| formula | case | method | remark | XPS chemical shift of Ga 2p3/2 from the substrate component [eV] |
|---|---|---|---|---|
| amorphous InGaZnO4 with 6.9 OH per nm² | surface Ga atom (bonded to 5 O; 4.4 Å below the adsorbate-free surface's top heavy atom) beside reacted SiH2I2 (split into SiH2 (on O), I (on Zn) and I (on In)), coverage 0.86 per nm² | HSE06 ΔSCF on r²SCAN+rVV10 geometries | its lab check passed, but had no case like this; one small patch, and a learned potential made the glass; the surface is metastable, as it has a lower form; other products may be lower | 0.27 |